First-principles data

formula	space group	system	theory	remark	A_iso(¹⁷⁷Hf) [MHz]	¹⁷⁷Hf anisotropic hyperfine parameter b (A∥ = a + 2b) [MHz]
monoclinic HfO2	P21/c	F on O's site next to In on Hf's site, charge -1, spin 1/2, on the O site with 3 Hf at a mean 2.08 Å, about C1 symmetry, nucleus: Hf with 7 O at 2.06 to 2.24 Å, 4.01 Å from the atom with the most spin	PBEsol on HSE06 geometries	this charge is never the stable one; the isotropic part lacks core polarization	8.80	0.84